Calculated properties

compound; symmetry; functional; remark; computed electronic band gap [eV]; measured
Ca2RuNbO6; P21/m; HSE06; -; 1.44; -
LiCuNpO₄ (lithium copper neptunium oxide); Imma; HSE06; -; 0.90; -
LaPtAlSi2; I4mm; r²SCAN; -; 0.00; -
In4(P2S6)3; P21/c; HSE06; -; 2.54; -
La₃Mg₂TaO₉ (lanthanum magnesium tantalum oxide); P2₁/c; HSE06; -; 5.30; LaMg0.6667Ta0.3333O3 (alloy, perovskite): optical gap 4.6 eV (powder, diffuse reflectance)
Sr3Mn2Cu2As4; P-3m1; HSE06; -; 0.62; -
KNaTeO₃; P3̄; HSE06; -; 4.69; -
CoAs₂Te₂O₁₀; P1̄; HSE06; -; 3.51; -
Li₂CdFeF₆ (lithium cadmium iron fluoride); P1; HSE06; -; 2.63; -
Zr₂TiNi₄Sb₄ (zirconium titanium nickel antimonide); I4̄2m; HSE06; -; 0.70; -
orthorhombic perovskite HoGaO₃; -; GW (G0W0@r2SCAN); 4f levels left out; 6.45; -
C6H10O2S; Pnma; HSE06; -; 5.85; -